otherwise H-covered Si(111), reaction SiCl4(g) → SiCl3* + Cl* (dissociative adsorption) at two neighbouring top atoms (bare Si and bare Si), 1.15 nm² cell by r2SCAN+rVV10 => transition-state interatomic distance of the Si–Si bond made in the reaction 3.07 Å, d(Cl–Si) at the TS (bond formed) 3.06 Å, R(Si-Cl) in the transition-state geometry, bond broken 2.09 Å, lower-bound estimate of the transition structure's imaginary frequency 124 cm-1